According to r²SCAN+U+rVV10, WOF4 (I4) has a strongest IR peak position of 889 cm-1, an IIR of the most intense line of 1201 km/mol per formula unit, a summed intensity of all IR-active modes per unit volume of 31.56 km/mol per Å³, a fraction of the total IR intensity in the strongest line of 48 % and a highest zone-centre vibrational wavenumber excluding the longitudinal-optical (LO) shift of 889 cm-1.